DFT results

DFT-r2SCAN gives diffusion of interstitial Co in cubic GaP (path: the lowest for long-range travel, charge +1) (remark: a rival form or path lies close; not checked against measurements) an energy barrier to migration with the cell volume changed hydrostatically by -1.5% of 0.631 eV, an energy barrier to migration with the cell volume changed hydrostatically by +1.5% of 0.549 eV, a migration energy at -2% biaxial strain in the (001) plane for the most favorable orientation of 0.647 eV, a migration energy at +2% biaxial strain in the (001) plane for the most favorable orientation of 0.517 eV, a lowest migration barrier over all orientations with uniaxial stress along [110] giving -1% strain of 0.598 eV and a lowest migration barrier over all orientations with uniaxial stress along [110] giving +1% strain of 0.565 eV.